Computed values

- (CH3)3CNH2(ads) on Mo(321): detailed balance with unit sticking on r²SCAN+rVV10//rev-vdW-DF2 (remark: the same calculation in rev-vdW-DF2 missed its lab check on binding energies) log10 k_des(200 °C) in s⁻¹ -0.6, log10 k_des(300 °C) in s⁻¹ 2.5, log10 k_des(400 °C) in s⁻¹ 4.6
- the reaction Al(acac)* → Al* + acac* on Al/Rh-terminated RhAl(110), acac: acetylacetonate: optB88-vdW//rev-vdW-DF2 (remark: this method puts whole depositions too far uphill) ΔE_rxn (species adsorbed separately) 1.56 eV
- (0001) surface of β-Si3N4 with 6.0 OH and 6.0 NH groups per square nanometre, reaction O-H* + HfCp(OMe)3 → O-Hf(OMe)3* + CpH (HfCp(OMe)3 = (cyclopentadienyl)trimethoxohafnium), 1.50 nm² of surface per supercell: rev-vdW-DF2//r²SCAN+rVV10 (remark: r2SCAN+rVV10 missed its lab check on barriers; a higher saddle may lie on the way; the slab has a lower form) Ea from the adsorbed state 1.03 eV, ETS relative to the separated reactants 0.01 eV
- free-standing (101) slab of polar orthorhombic (Pca21) HfO2 with 6 cation layers, polar axis along c, clean surfaces: LDA on r²SCAN+rVV10 geometries (remark: not checked against measurements; includes the effect of the field from its faces' net charge; it may have no barrier to the lower form; only metastable) surface excess energy per unit area relative to the parent crystal, averaged over both sides 2.194 J/m2, relative energy ΔE referenced to monoclinic P21/c bulk 879.2 meV per cation
- amorphous phase of In-Ga-Zn-O with 1:3:2 cation stoichiometry, Ga atom (bonded to 4 O; 3.97 Å from the defect) at an O vacancy holding one H (charge -1; as H on metal; the missing O was bonded to 2 In, 1 Ga and 1 Zn; nearest metals In at 2.0 Å, In at 2.2 Å, Ga at 2.2 Å, Zn at 2.3 Å and Ga at 3.5 Å): r2SCAN meta-GGA (remark: such values missed their lab check; a learned potential made the glass; metals trap two of the electrons, and in HSE06 such forms are almost never as stable as charge +1) ⁷¹Ga C_Q 16.2 MHz, quadrupolar asymmetry parameter ηQ 0.31
- gaseous Mo(SiCl3)Cl3: PBE0-D3(BJ)//ωB97X-D3(BJ) (remark: the singlet is spin-contaminated, so the true gap may be twice this) singlet–triplet gap (ES − ET) 34.7 kJ mol⁻¹
- Si-terminated hexagonal MoSi2(10-11) with adsorbed CNH2: r²SCAN+rVV10//rev-vdW-DF2 (remark: the same calculation in rev-vdW-DF2 missed its lab check) ΔE_form with CH4, NH3 and H2 gases as the energy reference 1.53 eV
- SrTiO3 in the perovskite structure with 1 Ta and 1 N substituting for Ti and O, respectively, per 4 f.u., zero-stress geometry in P4, lowest-energy atomic arrangement found, axes chosen so that apc ≤ bpc ≤ cpc: r²SCAN+rVV10 (remark: this method missed its lab check; the cell is polar, so this may be a frozen ferroelectric's response; omits the quantum motion that keeps real SrTiO3 non-polar) a-axis soft-mode frequency 71 cm-1, soft-mode frequency (E ∥ b) 71 cm-1, wavenumber of the soft transverse optical phonon polarised along c 127 cm-1, soft-mode fraction of the ionic dielectric constant along a 0.20, ratio of the soft-mode dielectric strength to the ionic permittivity along b 0.20, fractional soft-mode contribution to ε_ion along c 0.22
- isolated neutral Br–Au diatomic system, lowest potential curve found, separated-atom asymptote set to zero: scalar-relativistic MP2 (remark: not checked against measurements) interaction energy at a separation of 1.3 Å 54.33 eV, interaction energy at a separation of 1.4 Å 33.43 eV, interaction energy at a separation of 1.5 Å 19.97 eV, interaction energy at a separation of 1.6 Å 11.25 eV, interaction energy at a separation of 1.8 Å 2.040 eV, interaction energy at a separation of 2 Å -1.529 eV
- gas-phase oxidative addition RhCp + H2O → RhHCp(OH): CCSD(T)//ωB97X-D3(BJ) (remark: the same calculation in ωB97M-V missed its lab check on activation energies; its basis overbinds saddles with such heavy atoms, so the barrier is probably too low) ΔH‡ (298 K, triplet path, vs. separated reactants) 34.0 kJ mol⁻¹
- isolated neutral Mg–Se diatomic system, lowest electronic state found, positive when Se carries the partial positive charge: scalar-relativistic r²SCAN permanent dipole moment (PDM) at R = 1.8 Å -6.16 D, permanent dipole moment (PDM) at R = 2 Å -6.84 D, permanent dipole moment (PDM) at R = 2.2 Å -7.30 D
- oxygen interstitial (O_i) in amorphous In-Zn oxide with In:Zn = 1:1, at a site where it rests at charge 0 as a peroxide ion, with O bonded to Zn at 2.04 Å, In at 2.21 Å, Zn at 2.27 Å, and O bonded to Zn at 2.07 Å, In at 2.17 Å, Zn at 2.28 Å, Fermi level at the conduction band minimum, against ½O2: HISS (remark: a learned potential made the glass; not checked against measurements, and a related check on crystals missed; a single hole may be bound too weakly; one site in one model) E^f (q = -1) -0.12 eV
- atomic hydrogen incorporated interstitially just below the (110)-oriented Rh surface, 1.6 H/nm², most stable site at a depth of 2.15–4.3 Å: r²SCAN+rVV10 on rescaled rev-vdW-DF2 geometries (remark: the same calculation in rev-vdW-DF2 missed its lab check on pure metals) energy change per hydrogen atom absorbed from H2 gas (negative if energy is released) 0.30 eV, E_rel with respect to H_ads 0.79 eV
- Ge (space group Fd-3m, No. 227), interstitial Au at the (111) extrinsic stacking fault, defect charge of +1: r²SCAN (VASP) (remark: not checked against measurements; the reference site may not be converged) E_seg at the lowest-energy site in or beside the fault (negative means bound) -0.129 eV
- InSb (space group F-43m), Si on Sb's site at the intrinsic stacking fault on (111), charge -1: HSE06 on r²SCAN geometries (VASP) (remark: not checked against measurements; uncertain by about 0.005 eV from the potential step across the fault) dopant segregation energy at the site closest to the fault plane, taken from the side of the polar fault with the lower dopant energy, negative values meaning segregation is favored 0.036 eV, dopant segregation energy at the most favorable site near the fault, taken from the side of the polar fault with the lower dopant energy, negative values meaning segregation is favored 0.010 eV
- amorphous phase of In-Ga-Zn-O with 2:3:1 cation stoichiometry, O atom (bonded to 1 In, 2 Ga and 1 Zn; 3.17 Å from the defect) at interstitial H (charge -1; as a hydroxyl; nearest metals Zn at 2.5 Å, Ga at 2.5 Å, Ga at 2.6 Å, Ga at 2.8 Å and Ga at 3.2 Å): r2SCAN meta-GGA (remark: such values missed their lab check; a learned potential made the glass; metals trap two of the electrons, and in HSE06 such forms are almost never as stable as charge +1) C_Q (e²qQ/h) of ¹⁷O -3.68 MHz, quadrupolar asymmetry parameter ηQ 0.38
- a-InGaZnO4 at a low density of 5.24 g/cm³, H atom (neighbours Zn at 1.73 Å (which has 3 O), In at 1.90 Å (4 O); nearest O at 2.63 and 2.94 Å) at an O vacancy holding one H (charge +1; as H on metal; the missing O was bonded to 1 In, 1 Ga and 1 Zn; nearest metals In at 2.1 Å, Zn at 2.4 Å, Ga at 3.3 Å, In at 3.5 Å and Zn at 3.7 Å): HSE06 on r²SCAN geometries (remark: such values missed their lab check, which had only other elements; a learned potential made the glass; includes a lasting rearrangement of the glass) nuclear quadrupole coupling constant C_Q of ²H 0.051 MHz, quadrupolar asymmetry parameter ηQ 0.44
- parallel bilayer InSe with AbbA BccB stacking, stacking read from the bottom up, capitals denote anions, doped in a symmetric double-gate geometry, carrier temperature 300 K, ions clamped, steps taken as upper minus lower vacuum after extrapolating each to halfway between the outermost atomic planes: r²SCAN+rVV10 (remark: this method missed its lab check) electrostatic potential jump at a sheet hole density of 3×10¹³ cm⁻² -2.8 mV, electrostatic potential jump at a sheet hole density of 1×10¹³ cm⁻² -1.8 mV, electrostatic potential jump at a sheet hole density of 0.3×10¹³ cm⁻² -1.3 mV, potential step ΔV at zero doping -1.1 mV, potential jump when doped with 0.3×10¹³ e⁻/cm² -2.4 mV, potential jump when doped with 1×10¹³ e⁻/cm² -4.8 mV
- a-SiO2 with a surface OH coverage of 4.1 per nm², reaction Mo(MeCp)(CO)2(NO) → Mo(MeCp)(CO)(NO)* + CO (Mo(MeCp)(CO)2(NO) = dicarbonyl(methylcyclopentadienyl)(nitrosyl)molybdenum), at a gas pressure of 10 Pa, in a 1.45 nm² simulation cell: transition-state theory on HSE06-D3(BJ)//r²SCAN+rVV10 (remark: r2SCAN+rVV10 missed its lab check on sticking probabilities; a lower path may exist; one patch of a glass that a learned potential made; the slab has a lower form; with estimated vibrations) lg(k/s⁻¹) for the reaction starting from the adsorbed state, 250 °C -6.6
- 3.12 cat.% La + 3.12 cat.% Gd co-doped tetragonal HfO2 (P42/nmc) with compensating O vacancies on 1.56% of O sites, σ = 0, single SQS configuration, Hf30LaGdO63: DFT (PBEsol) (remark: not checked against measurements; the tetragonal cell is distorted, and is tetragonal only on average) orientationally averaged ε∞ 5.12
- B2 MgTl (space group Pm-3m), r2SCAN structure: LAK product of bulk resistivity and electron mean free path, ρ₀λ, for constant mean free path 8.93 ×10⁻¹⁶ Ω m²
- gas-phase dissociative electron attachment e⁻ + Rh(chd) → Rh⁻ + chd, chd: 1,3-cyclohexadiene: B2GP-PLYP-D3(BJ)//ωB97X-D3(BJ) (remark: not checked against measurements; an atom's spin-orbit lowering may be too small) thermochemical threshold at 0 K 1.18 eV
- [Co(C6H5N3)(H2O)5]²⁺ dissolved in water, octahedral, quartet, ligand bound by 1 ring N, protonated at ring N; ligand, in any protonation state: benzotriazole: B3LYP-D4/C-PCM with no outer waters oxygen–hydrogen bond length for the most positive hydrogen 0.971 Å, zero-point energy correction 608.3 kJ mol⁻¹, number of atoms coordinated to Co 6
- the gas-phase reaction MoCl5(C2H4) → MoCl5 + C2H4: PBE0-D3(BJ) d_reactant(Mo-C), leaving ligand 2.765 Å, total Wiberg-Mayer bond order to the dissociating ligand 0.29, q_Bader(leaving ligand) in the reactant 0.12 e, electronic bond dissociation energy without fragment relaxation 71 kJ mol⁻¹
- isolated neutral V–W diatomic system, lowest-energy state found, zero impact parameter, as a function of c.m. collision energy: scalar-relativistic Hartree-Fock (remark: not checked against measurements; lacks spin-orbit coupling, which matters here) minimum approach distance at an energy of 3 eV 1.953 Å, minimum approach distance at an energy of 10 eV 1.574 Å, minimum approach distance at an energy of 30 eV 1.303 Å, minimum approach distance at an energy of 100 eV 1.052 Å
- Pmmn Cu3Al(100) under a thin melt-quenched SiO2 layer, layer of 39 atoms per nm², mean of 2 samples, 92 Å² surface cell, with the a axis shorter than b: r2SCAN meta-GGA (remark: a learned potential made the layer) mean interatomic distance of bonded Al–O pairs linking added atoms and substrate 1.77 Å, mean interatomic distance of bonded Cu–O pairs linking added atoms and substrate 2.30 Å, mean interatomic distance of bonded Cu–Si pairs linking added atoms and substrate 2.58 Å
- Ag1 Li2 Sn1 (space group F-43m, No. 216): r²SCAN + SOC + Boltzmann transport (remark: the same calculation in r2SCAN missed its lab check) λ_mfp at 295 K, from ρλ/ρe-ph 13.1 nm, current-weighted electron mean free path at 295 K 13.9 nm
- molybdenite (MoS2) (space group P63/mmc, No. 194), Rh-on-Mo substitution: r²SCAN+rVV10 with HSE06 band edges (remark: a charge may not be stable; a lower state may be missing) lower limit of the stable charge states -2 e
- amorphous phase of In-Ga-Zn-O with 5:1:3 cation stoichiometry, In atom (bonded to 4 O; to 5 O without the defect; 2.58 Å from the defect) at an O vacancy (charge +2; the missing O was bonded to 4 In; nearest metals In at 2.1 Å, In at 2.4 Å, In at 2.5 Å, In at 2.6 Å and Zn at 3.7 Å): HSE06 on r²SCAN geometries (remark: such values missed their lab check, which had only other elements; a learned potential made the glass) ¹¹⁵In quadrupolar coupling constant C_Q 347 MHz
- the aqueous cleavage of the Si-N bond of Si(NHSiH3)3-NH2 (a cluster model of silicon nitride) by water (helped by acetic acid), 3 further explicit waters, etchant at 1 mol/L, associative path: ωB97M-V/SMD//B3LYP-D4 (remark: this method missed its lab check) Gibbs free energy of the reactant complex relative to the separated reactants at 25 °C -4.1 kJ mol⁻¹, Gibbs free energy of the first transition state (Si-O bond formation) relative to the separated reactants at 25 °C 35.2 kJ mol⁻¹, G(first intermediate, adduct) − G(separated reactants) at 25 °C 20.5 kJ mol⁻¹, ΔG(IM2) relative to isolated reactants (adduct, T = 25 °C) 13.1 kJ mol⁻¹, ΔGPC relative to isolated reactants (T = 25 °C) -55.7 kJ mol⁻¹
- clean (0001) surface of ruthenium, H2O adsorbed on a full inhibitor layer of benzaldehyde (bound by benzaldehyde → C7H5O* + ½ H2; 2.5 per nm²), at a gas pressure of 10 Pa, in a 1.57 nm² simulation cell: transition-state theory on optB88-vdW//r²SCAN+rVV10 (remark: r2SCAN+rVV10 missed its lab check on layers' densities and losses; includes a rearrangement of the surface) lg θeq for molecular adsorption at 250 °C, with no reactions considered -7.7
- the transition state for diffusion of B into the ferromagnetic Co(0001) surface, 2.1 B atoms/nm², between its most stable site on the surface and that up to 2.15 Å deep: rev-vdW-DF2 height of B relative to the top atomic plane of the clean surface 0.24 Å, B–Co NN distance 1.77 Å, Bader net atomic charge Q(B) 0.24 e, change in the slab's magnetic moment -2.3 μB